1. Al(IO3)3 (P63): r²SCAN formation energy per atom -0.86 eV per atom
2. BaSrTiO4 (P21): r²SCAN formation energy per atom -3.23 eV per atom; vs measured: BaSrTiO4 (phase not stated): formation enthalpy = -2276.1 kJ/mol
3. Li2Mn4Au3 (Amm2): r²SCAN formation energy per atom -0.33 eV per atom
4. Heusler ScAu2In: r²SCAN formation energy per atom -0.69 eV per atom
5. K2CrSe2 (Immm): r²SCAN formation energy per atom -1.11 eV per atom
6. ThPt2Sn2 (P21/m): r²SCAN formation energy per atom -0.87 eV per atom
7. Ca2H(BH4)3 (Cm): r²SCAN formation energy per atom -0.40 eV per atom
8. AgCoSeCl (I212121): r²SCANh formation energy per atom -0.59 eV per atom
9. Cs5PtAu3 (Cmcm): r²SCAN formation energy per atom -0.23 eV per atom
10. CaCuP (P63/mmc): HSEsol formation energy per atom -0.98 eV per atom
11. VOs (Pm-3m), spin-restricted: GGA-PBE formation energy per atom -0.23 eV per atom
12. Sr3ThAs2Te2 (R-3m): r²SCAN+rVV10 formation energy per atom -1.80 eV per atom